{"compound": "Y2SiSe", "space_group": "P4/mmm", "method": "PBEsol", "unit cell dimension a [Å]": 4.052, "unit-cell edge length c [Å]": 5.717}